Calculations on C₁₂H₈N₂O₄ (P1̄, triclinic) with r²SCAN+D3(BJ) (remark: doubtful) yield a hole effective mass (harmonic mean over directions) of 4.924 mₑ.
Calculations on CuSbF6 (P-3m1) with r2SCAN meta-GGA (remark: doubtful: it includes the strain energy of another functional's geometry) yield an enthalpy of formation of -2.09 eV per atom.
With SevenNet-l3i5 (machine-learned potential), we obtain for CuVO3 (Im-3) (-1% biaxial strain in the (001) plane) an average volume per atom of 9.9 Å³ per atom.
With HSE06 hybrid DFT, we obtain for Al₄Ni₅W (P4/mmm, tetragonal) (under biaxial strain of +3% in the (001) plane) an average volume per atom of 12.1 Å³ per atom.
With r²SCAN+D3(BJ), we obtain for C4H5N3Se (P-1) (at 3 GPa) a lowest zone-centre optic mode frequency (negative when imaginary) of 50.69 cm⁻¹.
Calculations on Co₅Si (Cmmm, orthorhombic) with MACE-MPA-0 (machine-learned potential) yield a bulk modulus of 211 GPa.
Calculations on AlCo₇ (Fm3̄m, cubic) (under biaxial strain of +2.25% in the (001) plane) with DFT (PBEsol) yield a ΔE vs. the undeformed cell of 6.210 meV atom⁻¹ and an average in-plane stress (tensile positive) of 3.603 GPa.
Calculations on AsCa₂I (P3m1, trigonal) (+2.25% [0001]/[11̄00] shear strain) with GW (G0W0 from PBE) yield a computed energy band gap of 2.94 eV.